Task: estimate the rev-vdW-DF2 result for the reaction TiCl4* → TiCl3* + Cl* on Al-terminated γ-TiAl(110) precovered with 8.8 Cl per nm² (A = 1.37 nm²) (remark: this method missed its lab check on clean surfaces' barriers; the layer has a lower arrangement that the search missed; the surface itself rearranges; the layer rearranges into a higher form than its reference, and a lower one may exist; the search may have missed a lower arrangement of the layer; may include a further rebuilding of the surface; the layer is metastable; only an estimate, as no saddle converged).
Answer: transition-state level on the energy profile, with the gas-phase reactant as zero 1.94 eV

Q: What does RPBE//rev-vdW-DF2 give for the reaction Ti(CH3)Cl3* → Ti(CH2)Cl3* + H* on Al-terminated Al3Ti(110) precovered with 17.1 H per nm² (1.4 nm² cell) (remark: the search may have missed a lower arrangement of the layer; a lower path may have been missed; any barrier to entering the layer is left out)?
A: The transition-state level on the energy profile, with the gas-phase reactant as zero is 1.44 eV.

Task: estimate the rev-vdW-DF2 result for CH$_3$CH$_2$OH* dissociation to CH$_3$CHOH* + H* on PF$_3$/Ru(0001) with 2.9 PF$_3$ species/nm² (A = 1.02 nm²) (remark: this method missed its lab check on clean surfaces' barriers; any barrier to entering the layer is left out).
Answer: transition-state level on the energy profile, with the gas-phase reactant as zero -0.32 eV

Task: estimate the rev-vdW-DF2 result for Mo(CH$_2$CHCH$_2$)$_4$* dissociation to Mo(CH$_2$CHCH$_2$)$_3$(CH$_2$CHCH)* + H* on CH$_2$CHCH$_2$/Mo(110) with 2.9 CH$_2$CHCH$_2$ species/nm² (A = 1.75 nm²) (remark: this method missed its lab check on clean surfaces' barriers; the layer rearranges into a higher form than its reference, and a lower one may exist; the search may have missed a lower arrangement of the layer; a lower path may have been missed; any barrier to entering the layer is left out).
Answer: transition-state level on the energy profile, with the gas-phase reactant as zero -0.31 eV

Task: estimate the optB88-vdW//rev-vdW-DF2 result for the reaction Ni(iPr-amd)2* → Ni(iPr-amd)* + iPr-amd* on Ni/Si-terminated NiSi(111) precovered with 3.9 Cl per nm² (1.54 nm² cell, iPr-amd: N,N'-diisopropylacetamidinate) (remark: the same calculation in rev-vdW-DF2 missed its lab check on clean surfaces' barriers; the saddle has no imaginary mode on a rigid slab; the layer rearranges into a higher form than its reference, and a lower one may exist; the search may have missed a lower arrangement of the layer).
Answer: transition-state level on the energy profile, with the gas-phase reactant as zero -2.20 eV

Task: estimate the RPBE//rev-vdW-DF2 result for the reaction Ir(C2H4)2(acac)* → Ir(CH3C(O)CC(CH3)O)(C2H4)2* + H* on Ir(211) precovered with 2.2 Si per nm² (1.82 nm² cell, acac: acetylacetonate).
Answer: transition-state level on the energy profile, with the gas-phase reactant as zero 0.16 eV

Q: What does RPBE//rev-vdW-DF2 give for the reaction Rh(CH2CHCHCH2)(Cp)* → Rh(CH2CHCCH2)(Cp)* + H* on Rh(111) precovered with 1.9 (Cp) per nm² (A = 1.57 nm²) (remark: DFT didn't follow the whole path)?
A: The transition-state level on the energy profile, with the gas-phase reactant as zero is 2.62 eV.

Task: estimate the rev-vdW-DF2 result for the splitting of surface-bound AlH(CH$_3$)$_2$ into surface-bound Al(CH$_3$)$_2$ and H on the Al/Ni-terminated (110) face of NiAl already carrying 7.5 adsorbed chlorine atoms per square nanometer (A = 0.94 nm²) (remark: this method missed its lab check on clean surfaces' barriers; the saddle has no imaginary mode on a rigid slab; the saddle is mainly another motion than the bond's breaking).
Answer: transition-state level on the energy profile, with the gas-phase reactant as zero -1.53 eV and ΔE$_a$,app (covered − clean), with gas-phase reference states 0.19 eV

Task: estimate the r2SCAN+rVV10//rev-vdW-DF2 result for the reaction Ti(N(CH3)2)4* → Ti(N(CH3)2)3* + N(CH3)2* on Si-terminated C54-TiSi2(111) precovered with 7.7 CH3 per nm² (A = 1.82 nm²) (remark: the same calculation in rev-vdW-DF2 missed its lab check on clean surfaces' barriers; the barrier may be too high, as the path starts above the reactants' lowest state; the surface itself rearranges; the layer rearranges into a higher form than its reference, and a lower one may exist).
Answer: transition-state level on the energy profile, with the gas-phase reactant as zero 1.72 eV

Task: estimate the RPBE//rev-vdW-DF2 result for the reaction Co(iPr-amd)2* → Co(iPr-amd)* + iPr-amd* on Si-terminated CoSi2(111) precovered with 2.0 N(CH3)2 per nm² (1.49 nm² cell, iPr-amd: N,N'-diisopropylacetamidinate) (remark: a lower path may have been missed; only an estimate, as no saddle converged; may be bound too weakly, as this method favours another spin).
Answer: transition-state level on the energy profile, with the gas-phase reactant as zero 3.39 eV

Q: What does RPBE//rev-vdW-DF2 give for the reaction Sc(Me-amd)3* → Sc(CH3NC(CH3)NCH2)(Me-amd)2* + H* on Al/Sc-terminated Al3Sc(111) precovered with 6.9 CH3 per nm² (2.03 nm² cell, Me-amd: N,N'-dimethylacetamidinate)?
A: The transition-state level on the energy profile, with the gas-phase reactant as zero is 2.73 eV.

Q: What does optB88-vdW//rev-vdW-DF2 give for the reaction SiCl3OC(CH3)(CHC(CH3)(O))* → SiCl2OC(CH3)(CHC(CH3)(O))* + Cl* on Sc/Si-terminated ScSi(010) (axes c < a < b) (remark: the same calculation in rev-vdW-DF2 missed its lab check; it probably has a faster way to split)?
A: The transition-state level on the energy profile, with the gas-phase reactant as zero is -3.56 eV.

Q: What does rev-vdW-DF2 give for the reaction AlH(CH3)2* → Al(CH3)2* + H* on Al-terminated RuAl(100) precovered with 11.2 CO per nm² (1.07 nm² cell) (remark: this method missed its lab check on clean surfaces' barriers; the surface itself rearranges; the layer rearranges into a higher form than its reference, and a lower one may exist)?
A: The transition-state level on the energy profile, with the gas-phase reactant as zero is 1.13 eV.

Q: What does optB88-vdW//rev-vdW-DF2 give for the reaction NiCp(NO)* → Ni(cyclo[CCHCHCHCH])(NO)* + H* on Ni-terminated δ-Ni2Si(100) (axes b < a < c) precovered with 2.9 N(CH3)2 per nm² (A = 1.05 nm²) (remark: the same calculation in rev-vdW-DF2 missed its lab check on clean surfaces' barriers; the surface itself rearranges)?
A: The transition-state level on the energy profile, with the gas-phase reactant as zero is -1.12 eV and the ΔE$_a$,app (covered − clean), with gas-phase reference states is 0.55 eV.

Task: estimate the rev-vdW-DF2 result for SiH$_4$* → SiH$_3$* + H* on NbSi$_2$(10-12), Si-terminated, 3.9 N(CH$_3$)$_2$ nm⁻² precoverage (A = 1.53 nm²) (remark: this method missed its lab check on clean surfaces' barriers; the layer rearranges into a higher form than its reference, and a lower one may exist; any barrier to entering the layer is left out).
Answer: transition-state level on the energy profile, with the gas-phase reactant as zero -0.30 eV

Task: estimate the RPBE//rev-vdW-DF2 result for the reaction SiCl4* → SiCl3* + Cl* on Si-terminated tetragonal MoSi2(112) precovered with 5.6 I per nm² (1.24 nm² cell) (remark: the barrier may be too high, as the path starts above the reactants' lowest state; the surface itself rearranges; the layer rearranges into a higher form than its reference, and a lower one may exist; the search may have missed a lower arrangement of the layer).
Answer: transition-state level on the energy profile, with the gas-phase reactant as zero 3.91 eV

Q: What does r2SCAN+rVV10//rev-vdW-DF2 give for the reaction Al(CH3)2Cl* → Al(CH3)Cl* + CH3* on Al-terminated Al3Ta(110) precovered with 8.6 CH3O per nm² (1.4 nm² cell) (remark: the same calculation in rev-vdW-DF2 missed its lab check on clean surfaces' barriers; the layer has a lower arrangement that the search missed; the surface itself rearranges; the layer rearranges into a higher form than its reference, and a lower one may exist)?
A: The transition-state level on the energy profile, with the gas-phase reactant as zero is 1.23 eV.

Q: What does r2SCAN+rVV10//rev-vdW-DF2 give for the dissociation of adsorbed SiCl$_4$ into adsorbed SiCl$_3$ and Cl on the N-covered, Si-terminated Mo$_3$Si(110) surface (11.8 N nm⁻²) (A = 1.35 nm²) (remark: the same calculation in rev-vdW-DF2 missed its lab check on clean surfaces' barriers; the layer has a lower arrangement that the search missed; the surface itself rearranges; counts from the reactant's rearranged layer; may include a further rebuilding of the surface)?
A: The transition-state level on the energy profile, with the gas-phase reactant as zero is -0.17 eV.

Q: What does rev-vdW-DF2 give for the reaction HI* → H* + I* on Ru/Si-terminated CsCl-type RuSi(110) precovered with 5.1 I per nm² (A = 0.97 nm²) (remark: this method missed its lab check on clean surfaces' barriers; any barrier to entering the layer is left out)?
A: The transition-state level on the energy profile, with the gas-phase reactant as zero is -0.26 eV.

Task: estimate the r2SCAN+rVV10//rev-vdW-DF2 result for the reaction SiH3N(CH3)2* → N(CH3)2* + SiH3* on Si-terminated PtSi(011) (axes b < a < c) precovered with 3.8 PF3 per nm² (A = 1.58 nm²) (remark: the same calculation in rev-vdW-DF2 missed its lab check on clean surfaces' barriers; the barrier may be far too high, as the path may not begin at the reactant's lowest pose; counts from the reactant's rearranged layer; the top may be too high, as its layer is in a higher form than the reactant's; any barrier to entering the layer is left out).
Answer: transition-state level on the energy profile, with the gas-phase reactant as zero -0.58 eV

Q: What does RPBE//rev-vdW-DF2 give for the dissociation of adsorbed SiH$_3$Cl into adsorbed SiH$_2$Cl and H on the Br-covered, Si-terminated TaSi$_2$(10-12) surface (7.9 Br nm⁻²) (A = 1.53 nm²) (remark: the layer has a lower arrangement that the search missed; the surface itself rearranges; may include a further rebuilding of the surface)?
A: The transition-state level on the energy profile, with the gas-phase reactant as zero is 1.96 eV.

Task: estimate the RPBE//rev-vdW-DF2 result for SiH$_2$Cl$_2$* → SiH$_2$Cl* + Cl* on Br-precovered, Si-terminated tetragonal WSi$_2$(112) (6.4 Br/nm²) (A = 1.24 nm²) (remark: the layer has a lower arrangement that the search missed; the surface itself rearranges).
Answer: transition-state level on the energy profile, with the gas-phase reactant as zero 3.12 eV and ΔE$_a$,app (covered − clean), with gas-phase reference states 2.34 eV

Q: What does r2SCAN+rVV10//rev-vdW-DF2 give for the step SiCl$_4$* → SiCl$_3$* + Cl* on Cp-precovered CoSi(100) (Co/Si termination, 1.9 Cp nm⁻²) (A = 1.56 nm²) (remark: the same calculation in rev-vdW-DF2 missed its lab check on clean surfaces' barriers; any barrier to entering the layer is left out; DFT didn't follow the whole path; the slab's lower magnetic state isn't used)?
A: The transition-state level on the energy profile, with the gas-phase reactant as zero is -0.35 eV.